Calculated properties

When an O atom (neighbours Ga at 1.81 Å (which has 4 O), Zn at 1.92 Å (5 O), Zn at 1.94 Å (4 O)) in amorphous In-Ga-Zn oxide (In:Ga:Zn = 1:3:6) (defect-free, quenched sample 6, 1 eV broadening, energy scale calibrated to ZnO's measured peak) is calculated with r²SCAN with half a core hole (remark: not checked against measurements; a learned potential made the glass), the peak cross-section of the O K-edge absorption (1st of 2 peaks) is 1.23 Mb and the peak cross-section of the O K-edge absorption (2nd of 2 peaks) is 0.62 Mb.
When an O atom (neighbours Zn at 1.95 Å (which has 4 O), Zn at 1.98 Å (3 O), Ga at 2.00 Å (4 O), Zn at 2.10 Å (4 O); 2.28 Å from the defect) at an O vacancy (charge 0; the missing O was bonded to 2 Ga and 2 Zn; nearest metals Ga at 1.5 Å, Zn at 1.5 Å, Ga at 1.9 Å, Zn at 2.9 Å and Ga at 3.5 Å) in amorphous Ga-Zn oxide (Ga:Zn = 1:2) (1 eV broadening, energy scale calibrated to ZnO's measured peak) is calculated with r²SCAN with half a core hole (remark: not checked against measurements; a learned potential made the glass), the peak cross-section of the O K-edge absorption (1st of 2 peaks) is 1.25 Mb and the peak cross-section of the O K-edge absorption (2nd of 2 peaks) is 0.61 Mb.
When an O atom (neighbours In at 2.10 Å (which has 5 O), In at 2.14 Å (5 O), In at 2.19 Å (5 O); 3.18 Å from the defect) at an O vacancy (charge +2; the missing O was bonded to 3 In; nearest metals In at 2.3 Å, In at 2.5 Å, In at 3.2 Å, In at 3.6 Å and In at 3.7 Å) in amorphous In-Zn-O with In:Zn = 5:1 (broadening width 1 eV, energies corrected to reproduce the experimental peak in ZnO) is calculated with r²SCAN with a full core hole (remark: not checked against measurements; a learned potential made the glass; includes a lasting rearrangement of the glass), the peak cross-section of the O K-edge absorption (1st of 5 peaks) is 0.77 Mb, the peak cross-section of the O K-edge absorption (2nd of 5 peaks) is 0.76 Mb, the peak cross-section of the O K-edge absorption (3rd of 5 peaks) is 0.77 Mb, the peak cross-section of the O K-edge absorption (4th of 5 peaks) is 0.67 Mb and the peak cross-section of the O K-edge absorption (5th of 5 peaks) is 0.41 Mb.
We ran r²SCAN with half a core hole on an O atom (neighbours Zn at 2.00 Å (which has 5 O), Zn at 2.02 Å (5 O), Zn at 2.05 Å (4 O), In at 2.18 Å (5 O)) in amorphous InGaZnO4 (cooled at 3 K/ps) (defect-free, quenched sample 5, 1 eV broadening, energy scale calibrated to ZnO's measured peak) (remark: not checked against measurements; a learned potential made the glass) and found that its peak cross-section of the O K-edge absorption (1st of 3 peaks) is 0.96 Mb, its peak cross-section of the O K-edge absorption (2nd of 3 peaks) is 1.14 Mb and its peak cross-section of the O K-edge absorption (3rd of 3 peaks) is 0.48 Mb.
We ran r²SCAN with a full core hole on an O atom (neighbours Ga at 1.86 Å (which has 4 O), In at 2.08 Å (5 O), In at 2.09 Å (6 O)) in amorphous In-Ga-Zn oxide (In:Ga:Zn = 2:3:1) (defect-free, quenched sample 5, 1 eV broadening, energy scale calibrated to ZnO's measured peak) (remark: not checked against measurements; a learned potential made the glass) and found that its peak cross-section of the O K-edge absorption (1st of 3 peaks) is 0.83 Mb, its peak cross-section of the O K-edge absorption (2nd of 3 peaks) is 0.90 Mb and its peak cross-section of the O K-edge absorption (3rd of 3 peaks) is 0.43 Mb.
When an O atom (neighbours Ga at 1.89 Å (which has 5 O), Ga at 2.00 Å (5 O), In at 2.18 Å (7 O), In at 2.29 Å (6 O)) in amorphous In-Ga-O with In:Ga = 1:1 (pristine, quenched model 8, 1 eV broadening, energies calibrated against the measured ZnO peak) is calculated with LAK with a full core hole on r²SCAN geometries (remark: not checked against measurements; a learned potential made the glass), the peak cross-section of the O K-edge absorption (1st of 3 peaks) is 1.07 Mb, the peak cross-section of the O K-edge absorption (2nd of 3 peaks) is 0.93 Mb and the peak cross-section of the O K-edge absorption (3rd of 3 peaks) is 0.48 Mb.
We ran r²SCAN with half a core hole on an O atom (neighbours Zn at 1.90 Å (which has 4 O), Zn at 1.95 Å (4 O), Zn at 2.01 Å (4 O), In at 2.16 Å (5 O)) in amorphous In-Zn-O with In:Zn = 1:3 (pristine, quenched model 7, 1 eV broadening, energies calibrated against the measured ZnO peak) (remark: not checked against measurements; a learned potential made the glass) and found that its peak cross-section of the O K-edge absorption (1st of 2 peaks) is 1.27 Mb and its peak cross-section of the O K-edge absorption (2nd of 2 peaks) is 0.56 Mb.
We ran r²SCAN with half a core hole on an O atom (neighbours Ga at 1.84 Å (which has 4 O), Ga at 1.88 Å (3 O), Zn at 1.94 Å (4 O); 2.94 Å from the defect) at an O vacancy (charge 0; the missing O was bonded to 3 Ga; nearest metals Ga at 1.4 Å, Ga at 1.9 Å, Ga at 2.7 Å, Zn at 3.2 Å and Ga at 3.5 Å) in amorphous Ga-Zn oxide (Ga:Zn = 2:1) (1 eV broadening, energy scale calibrated to ZnO's measured peak) (remark: not checked against measurements; a learned potential made the glass) and found that its peak cross-section of the O K-edge absorption (1st of 3 peaks) is 0.59 Mb, its peak cross-section of the O K-edge absorption (2nd of 3 peaks) is 1.22 Mb and its peak cross-section of the O K-edge absorption (3rd of 3 peaks) is 1.25 Mb.
When an O atom (of a hydroxyl; neighbours Zn at 2.06 Å (which has 4 O), In at 2.08 Å (5 O), Zn at 2.14 Å (5 O); H at 1.037 Å; 1.04 Å from the defect) at interstitial H (charge +1; as a hydroxyl; nearest metals In at 2.4 Å, Zn at 2.4 Å, Zn at 2.5 Å, Zn at 2.6 Å and Zn at 2.7 Å) in amorphous oxide with a metal composition of In:Ga:Zn = 2:1:3 (broadening width 1 eV, energies corrected to reproduce the experimental peak in ZnO) is calculated with r²SCAN with a full core hole (remark: not checked against measurements; a learned potential made the glass), the peak cross-section of the O K-edge absorption (1st of 2 peaks) is 1.13 Mb and the peak cross-section of the O K-edge absorption (2nd of 2 peaks) is 1.30 Mb.
When an O atom (neighbours Zn at 2.12 Å (which has 4 O), In at 2.12 Å (6 O), In at 2.19 Å (6 O), In at 2.30 Å (6 O)) in amorphous In-Zn-O with In:Zn = 2:1 (pristine, quenched model 6, 1 eV broadening, energies calibrated against the measured ZnO peak) is calculated with r²SCAN with half a core hole (remark: not checked against measurements; a learned potential made the glass), the peak cross-section of the O K-edge absorption (1st of 3 peaks) is 1.22 Mb, the peak cross-section of the O K-edge absorption (2nd of 3 peaks) is 1.07 Mb and the peak cross-section of the O K-edge absorption (3rd of 3 peaks) is 0.65 Mb.
When an O atom (neighbours Ga at 1.88 Å (which has 4 O), Ga at 1.88 Å (4 O), Ga at 1.94 Å (4 O); 2.22 Å from the defect) at an O vacancy (charge +2; the missing O was bonded to 2 In and 2 Ga; nearest metals Ga at 1.7 Å, Ga at 2.2 Å, In at 2.5 Å, In at 2.9 Å and Ga at 3.1 Å) in amorphous In-Ga-O with In:Ga = 1:5 (broadening width 1 eV, energies corrected to reproduce the experimental peak in ZnO) is calculated with r²SCAN with a full core hole (remark: not checked against measurements; a learned potential made the glass; includes a lasting rearrangement of the glass), the peak cross-section of the O K-edge absorption (1st of 2 peaks) is 1.63 Mb and the peak cross-section of the O K-edge absorption (2nd of 2 peaks) is 0.41 Mb.
We ran r²SCAN with a full core hole on an O atom (neighbours Ga at 1.91 Å (which has 4 O), Zn at 1.97 Å (4 O), Zn at 2.03 Å (4 O), Zn at 2.03 Å (4 O)) in amorphous Ga-Zn-O with Ga:Zn = 1:5 (pristine, quenched model 1, 1 eV broadening, energies calibrated against the measured ZnO peak) (remark: not checked against measurements; a learned potential made the glass) and found that its peak cross-section of the O K-edge absorption (1st of 3 peaks) is 1.38 Mb, its peak cross-section of the O K-edge absorption (2nd of 3 peaks) is 1.24 Mb and its peak cross-section of the O K-edge absorption (3rd of 3 peaks) is 0.34 Mb.